Compound & Case & Method & Remark & Result \\
\hline
reaction step from MoO$_{2}$Cl$_{2}$* and BH$_{2}$* to MoO$_{2}$Cl* and BH$_{2}$Cl* on the Mo(111) facet & - & harmonic transition-state theory on optB88-vdW//rev-vdW-DF2 & the same calculation in rev-vdW-DF2 missed its lab check on barriers; the saddle has no imaginary mode on a rigid slab; the barrier may be too low, as DFT didn't follow the whole path; the saddle is mainly another motion than the bond's breaking & log10(k$_{f}$/s⁻¹) at 200 °C, per site at unit coverages -3.6; log10(k$_{f}$/s⁻¹) at 300 °C, per site at unit coverages -0.6; log10(k$_{f}$/s⁻¹) at 400 °C, per site at unit coverages 1.5; log10 of the site-normalized backward rate constant in s⁻¹ at unit coverages, 300 °C 2.6 \\
reaction Ru(EtCp)(dmpd)* → Ru(cyclo[C(CHCH3)CHCHCHCH])(dmpd)* + H* on Ru(0001) precovered with 1.3 dmpd per nm² & 1.59 nm² cell, dmpd: 2,4-dimethylpentadienyl & harmonic transition-state theory on r²SCAN+rVV10//rev-vdW-DF2 & the same calculation in rev-vdW-DF2 missed its lab check on clean surfaces' barriers; may be too fast, as any rise to the separated fragments isn't counted & lg(k$_{fwd}$/s⁻¹) at 200 °C 8.8; lg(k$_{fwd}$/s⁻¹) at 300 °C 9.5; lg(k$_{fwd}$/s⁻¹) at 400 °C 10.0 \\
*(CH$_{3}$)$_{3}$CNH$_{2}$ → *CH$_{3}$C(CH$_{2}$)(CH$_{3}$)NH$_{2}$ + *H on NH*-precovered Rh(111), 7.9 NH* nm⁻² & surface cell area 1.01 nm² & harmonic transition-state theory on r²SCAN+rVV10//rev-vdW-DF2 & the same calculation in rev-vdW-DF2 missed its lab check on clean surfaces' barriers; the layer rearranges into a higher form than its reference, and a lower one may exist; the slab's lower magnetic state isn't used; may be too fast, as any rise to the separated fragments isn't counted & lg(k$_{fwd}$/s⁻¹) at 200 °C -1.4; lg(k$_{fwd}$/s⁻¹) at 300 °C 0.8; lg(k$_{fwd}$/s⁻¹) at 400 °C 2.4; log10 of the reactive sticking coefficient at 300 °C, neglecting site blocking by the layer -10.7 \\